DFT results

[r2SCAN+rVV10] α-cristobalite SiO2(101) with 4.9 single silanols per nm², band of the Mo-N stretch of NH bonded to Mo and N (one mode per cell) at the reacting site after the step O-MoCl4* + N2H4 → O-MoCl3(NHNH2)* + HCl (earlier: MoCl5 binds at O-H and loses Cl as HCl), 1.6 nm² cell (remark: not checked against measurements; the product may have lower forms): surface-normal component of the infrared intensity per cell = 2.5 km/mol